Formula & System & Theory & Remark & W 4f7/2 core-level binding energy relative to E_F (calibrated against one experimental peak) [eV] & Tungsten 4f7/2 core-electron binding energy shift (ΔCEBE) from the same level in the substrate [eV] & Initial-state contribution to the W 4f7/2 core-level shift relative to the substrate peak [eV] & Final-state component of the W 4f7/2 CLS (referenced to the substrate line) [eV] \\
\hline
clean W(110) surface & surface W atom (bonded to 10 W, and to N of the adsorbate; 0.2 Å above the adsorbate-free surface's top heavy atom; one of 3 alike) beside reacted Mo(NtBu)2(NMe2)2 (split into C10H24MoN3 (on W) and C2H6N (on W)), coverage 0.67 per nm² & r2SCAN ΔSCF on r2SCAN+rVV10 geometries & its lab check passed, but had no case like this; other products may be lower & 31.35 & -0.04 & 0.10 & -0.14 \\